First-principles data

Within ωB97M-V/SMD//B3LYP-D4 with 12 explicit outer waters, aqueous complex formation ([Sn(H2O)5]^2+ + C3H4N2 = [Sn(C3H4N2)(H2O)3]^2+ + 2 H2O) (ligand, in any protonation state: imidazole) (remark: this method missed its lab check; the method's mean absolute error on like measurements is 1.8 log units) is found to have a base-10 logarithm of the binding constant K at 25 °C of -0.3 and a standard free energy of reaction (ΔG°_r, 25 °C) of 1.6 kJ mol⁻¹. Within HSE06 on r2SCAN geometries, an O atom (bonded to 2 In and 1 Ga; 2.91 Å from the defect) at an O vacancy (charge 0; the missing O was bonded to 1 In, 1 Ga and 2 Zn; nearest metals Ga at 1.5 Å, Zn at 1.5 Å, In at 2.2 Å, Zn at 2.5 Å and Zn at 3.6 Å) in a-InGaZnO4 (cooling rate 3 K/ps) (remark: such values missed their lab check; a learned potential made the glass) is found to have a ¹⁷O C_Q of 3.40 MHz.